formula, space group, system, method, remark, result
Cu3Au5, "I4/mmm, #139", uniaxially strained by -0.8% along [110], EAM (force field), -, elastic strain energy 0.189 meV atom⁻¹; uniaxial stress σ (positive in tension) -0.520 GPa
HfZr3O8, P-4m2, +0.75% biaxial strain in the (100) plane, AM05, -, elastic strain energy 1.097 meV atom⁻¹; mean in-plane stress (negative in compression) 2.084 GPa
ordered PtGe0.25Si0.75, "Pm, #6", "(001) biaxial strain, ε = -0.5%", PET-OMAD-S (machine-learned potential), -, elastic strain energy 0.618 meV atom⁻¹; mean in-plane stress (negative in compression) -1.292 GPa
Ba2MnMoO6, "Fm-3m, #225", "(001) biaxial strain, ε = +3%", DFT-PBEsol, doubtful, elastic strain energy 4.419 meV atom⁻¹